First-principles data

PBE+D3(BJ) gives a neutral tellurium antisite on the selenium site (next to 6 Sb) in Sb1 Sc1 Se2 Te1 (space group R3m) (cell size N_atoms = 30) a density of states N(E) averaged over approximately E_F ± 0.4 eV of 0.205 states/eV per atom. DFT-PBEsol predicts that a neutral Bi-on-Sb antisite in In3SbBi2 (space group P3m1) (24-atom cell) has an average nearest-neighbor outward relaxation at the defect site of 0.051 Å and a displacement d_max of the most displaced host atom of 0.065 Å.